Computed values

Task: estimate the r2SCAN on HSE06 geometries result for Hf-site Rh in monoclinic HfO2 (space group P21/c) (charge +2, spin 3/2, about C1 symmetry, nucleus: O with 1 Rh at 1.90 Å and 2 Hf at 2.13 Å, 1.9 Å from the atom with the most spin) (remark: a lower, rearranged state exists; in a test radical the isotropic part was over 25% off the all-electron value).
Answer: isotropic ¹⁷O hyperfine constant A_iso -6.22 MHz and electron–nuclear dipolar coupling constant T for ¹⁷O (A∥ = A_iso + 2T) -7.46 MHz